First-principles data

With HSE, we obtain for a nearest-neighbor Ga_{Hf}–F_{O} pair in HfZrO₄ (Pc) (polar orthorhombic phase, Hf and Zr in alternate (001) planes, charge +1, spin 1/2, on the O site with 2 Hf and 1 Zr at a mean 2.11 Å, about C1 symmetry, nucleus: Zr with 7 O at 2.02 to 2.37 Å, 2.37 Å from the atom with the most spin) (remark: a lower, rearranged state exists) a ⁹¹Zr nuclear quadrupole coupling constant (NQCC) of -45.7 MHz, a η_EFG of 0.17, a N↑ − N↓ in the atom's Voronoi cell of -0.009 electrons, a spin-up minus spin-down s occupation in the atom's PAW sphere of -0.002 electrons, a p-orbital spin population in the atom's PAW sphere of -0.001 electrons and an atomic d spin population ρd (PAW sphere) of -0.006 electrons.
With r²SCAN, we obtain for a nearest-neighbor Cl_{C}–Al_{Si} pair in 4H-SiC (lowest formation energy configuration for each q) (remark: not checked against measurements) a lowest eigenvalue of the elastic dipole tensor in charge state +1, with the Fermi level at the VBM (positive for lattice expansion) of 12.3 eV, a middle eigenvalue of the elastic dipole tensor, charge state +1, EF at the valence band maximum (positive for lattice expansion) of 22.4 eV and a maximum principal elastic dipole, charge +1, EF − E_VBM = 0 (positive for expansion) of 24.8 eV.